Calculated properties

Q: What does HSE give for Y2BeC2 (I4/mmm, tetragonal)?
A: The theoretical band gap is 0.00 eV.

Q: What does r²SCAN give for Li2SrGeO4 (P3121, trigonal)?
A: The shear modulus is 54 GPa and the Young's modulus is 136 GPa.

Task: estimate the r2SCAN+U+rVV10 result for α-Fe2O3 (R-3c).
Answer: magnetic moment 0.00 μB/atom
In the lab, Fe2O3 (R-3c) shows a saturation moment per atom of 0.002 μB (α (hematite), in a saturating field, along perpendicular to [111], weak ferromagnetic moment of canted antiferromagnet).

Task: estimate the r²SCAN result for Ni3GeSi5 (P-3m1).
Answer: formation energy -0.30 eV/atom

Q: What does r²SCAN give for HfMoC2 (R-3m, rhombohedral)?
A: The density is 10.99 g/cm³, the energy above competing phases is 110 meV/atom, the cohesive energy is 7.35 eV/atom and the states at Fermi level is 0.30 per eV per atom.

Task: estimate the RPBE result for the (010) face of BeS (Cc, monoclinic).
Answer: adsorption energy of whole H2 in RPBE -0.06 eV

Q: What does r²SCAN give for Mn7Ni2Al7 (Pmm2, orthorhombic)?
A: The shear modulus is 55 GPa and the Young's modulus is 139 GPa.

Task: estimate the r²SCAN result for RbIn3Ta3WO12 (R-3m, rhombohedral).
Answer: formation energy -2.39 eV/atom

Q: What does r2SCAN+U give for Gd8V7O24 (P-1, triclinic)?
A: The shear modulus is 83 GPa and the Young's modulus is 215 GPa.

Task: estimate the r²SCAN result for Na6Cd4(O2)(SO4)6 (P3, trigonal).
Answer: density 3.93 g/cm³ and cohesive energy 4.11 eV/atom

Q: What does r²SCAN give for the (110) face of Ni8Ir18Au (Immm, orthorhombic) (spin-unpolarized)?
A: The surface energy is 2.11 J/m2.

Task: estimate the r²SCAN result for the (100) face of HgZn2O3 (Fdd2, orthorhombic).
Answer: surface energy 0.73 J/m2

Q: What does GGA-PBEsol give for LaWSbO6 (P212121, orthorhombic)?
A: The density is 6.61 g/cm³ and the energy above competing phases is 72 meV/atom.

Q: What does r²SCAN give for InN (P42/mnm)?
A: The magnetic moment is 0.00 μB/atom.

Q: What does r²SCAN give for Ac3O4 (P-3m1, trigonal)?
A: The bulk modulus is 80 GPa.

Q: What does HSE give for GeS (Cmcm)?
A: The theoretical band gap is 0.58 eV.
Measurements on GeS (orthorhombic) find a band gap of 1.6 eV (indirect).

Q: What does r²SCAN give for Cd3BeO4 (P213) (no spin)?
A: The volume is 11.9 Å³/atom.

Task: estimate the RPBE result for the (101) surface of Ga2SnBi2 (I4/mmm) (remark: perhaps lowered by a distortion).
Answer: surface energy 0.18 J/m2

Task: estimate the r²SCAN result for Ca3N2 (C2/m, monoclinic).
Answer: shear modulus 28 GPa and Young's modulus 73 GPa

Task: estimate the r2SCAN+rVV10 result for NaSmS2 (I41/amd).
Answer: formation energy -2.11 eV/atom

Q: What does r²SCAN give for O in an interstitial position (O(i)) in TiMnGe (Pnma, orthorhombic)?
A: The binding energy of one added O atom is 2.25 eV, the volume that one added O atom takes up is 9.5 Å³ and the change of the cell's net moment with one O atom added is 0.14 μB.

Task: estimate the r²SCAN result for MgRu30Zn4Si (C2/m, monoclinic).
Answer: formation energy -0.03 eV/atom

Task: estimate the HSE06+D3 result for WBS3 (R3m, rhombohedral).
Answer: volume 15.3 Å³/atom

Task: estimate the r²SCAN result for the (010) surface of MgAl2O4 (P2/c).
Answer: surface energy 2.03 J/m2
In the lab, MgAl2O4 (spinel, Fd-3m) shows a mean surface energy of 1.8 J/m² (surface enthalpy, average over faces, derived indirectly, oxide melt solution calorimetry).

Q: What does r²SCAN give for BaNb2O4 (P63/mmc)?
A: The shear modulus is 70 GPa and the Young's modulus is 181 GPa.

Q: What does r2SCAN+U give for Ba3Fe2O6 (I4/mmm, tetragonal)?
A: The largest atomic moment is 3.72 μB, the magnetisation is 0.00 T and the lead of parallel spins over the best other order is -168 meV per magnetic atom.

Task: estimate the r²SCAN result for the (0001) face of La2O3 (P63mc, hexagonal).
Answer: surface energy 0.45 J/m2

Task: estimate the r²SCAN result for VRu4Ge3 (Im-3m).
Answer: bulk modulus 247 GPa

Q: What does r2SCAN+rVV10 give for the (021) face of BaNiO2 (Pnma, orthorhombic) (spin-unpolarized)?
A: The surface energy is 1.34 J/m2.

Task: estimate the r²SCAN result for Zr3SiC2N2 (P63mc).
Answer: magnetic moment 0.00 μB/atom

Task: estimate the r²SCAN result for MnPd4In (P21/m).
Answer: bulk modulus 150 GPa

Task: estimate the r2SCAN+rVV10 result for LiMg3Be12HPo8Te8 (P1) (no spin).
Answer: formation energy -0.35 eV/atom